Calculated properties

platinum digermanide in P2_1/c, monoclinic by r2SCAN -> states at the Fermi level per eV per atom of its element (Pt 5d) 0.14, states at the Fermi level per eV per atom of its element (Ge 4s) 0.039, states at the Fermi level per eV per atom of its element (Ge 4p) 0.45
Rh2ErB2C in I4/mmm, tetragonal by r2SCAN -> states at the Fermi level per eV per atom of its element (Er 5d) 0.23, states at the Fermi level per eV per atom of its element (Rh 4d) 0.52, states at the Fermi level per eV per atom of its element (B 2p) 0.14, states at the Fermi level per eV per atom of its element (C 2p) 0.27
Zr3CuC in Cmcm by r2SCAN -> states at the Fermi level per eV per atom of its element (Zr 4d) 0.63, states at the Fermi level per eV per atom of its element (Cu 3d) 0.11, states at the Fermi level per eV per atom of its element (C 2p) 0.069
Ru2Ca3Ge7 in Cmmm, orthorhombic by r2SCAN -> states at the Fermi level per eV per atom of its element (Ca 3d) 0.24, states at the Fermi level per eV per atom of its element (Ru 4d) 0.67, states at the Fermi level per eV per atom of its element (Ge 4s) 0.058, states at the Fermi level per eV per atom of its element (Ge 4p) 0.29
Ga3Sr2Ge in Pmm2, orthorhombic by r2SCAN -> states at the Fermi level per eV per atom of its element (Sr 4d) 0.36, states at the Fermi level per eV per atom of its element (Ga 4s) 0.007, states at the Fermi level per eV per atom of its element (Ga 4p) 0.20, states at the Fermi level per eV per atom of its element (Ge 4s) 0.013, states at the Fermi level per eV per atom of its element (Ge 4p) 0.13
AuY3N in Pm-3m, cubic by r2SCAN -> states at the Fermi level per eV per atom of its element (Y 4d) 1.14, states at the Fermi level per eV per atom of its element (Au 5d) 0.11, states at the Fermi level per eV per atom of its element (N 2p) 0.029
AlFe8Sc3 in R3m, rhombohedral by r2SCAN -> states at the Fermi level per eV per atom of its element (Sc 3d) 0.38, states at the Fermi level per eV per atom of its element (Fe 3d) 0.51, states at the Fermi level per eV per atom of its element (Al 3p) 0.29
Y2Pd2Sn in Immm by r2SCAN -> states at the Fermi level per eV per atom of its element (Y 4d) 0.50, states at the Fermi level per eV per atom of its element (Pd 4d) 0.10, states at the Fermi level per eV per atom of its element (Sn 5s) 0.017, states at the Fermi level per eV per atom of its element (Sn 5p) 0.27